r2SCAN predicts that an O vacancy near the interface of Al2O3 on GaN(0001) (2.7 Å into the amorphous Al2O3 from interface 1, the Ga face, (0001), of GaN against Al2O3, at a site bonded to 3 Al) (remark: one site in one model; one charge is only metastable; includes a wider rearrangement of the stack; the carrier is trapped on other atoms nearby; not converged with the cell's size; a lower structure may be missing; the same calculation in HSE06 missed its lab check) has a transition level above valence band of GaN (+2/+1) of 3.29 eV. TASK predicts that an N vacancy near the interface of SiO2 on GaN(1-100) (1.8 Å into the GaN from interface 2, at a site bonded to 4 Ga) (remark: one site in one model; one charge is only metastable; the same calculation in HSE06 missed its lab check) has a transition level above valence band of GaN (-1/-3) of 4.33 eV.